Simulation summary

amorphous InGaZnO4 of low density (5.53 g/cm³), O atom (bonded to 1 In and 2 Ga; 2.78 Å from the defect) at an O vacancy holding two H (charge 0; as two H on metals; the missing O was bonded to 3 In and 1 Ga; nearest metals Ga at 1.9 Å, In at 2.3 Å, In at 2.4 Å, In at 2.8 Å and In at 3.6 Å) | HSE06 on r2SCAN geometries (remark: such values missed their lab check; a learned potential made the glass; includes a lasting rearrangement of the glass) | ¹⁷O NMR quadrupolar coupling parameter C_Q 5.63 MHz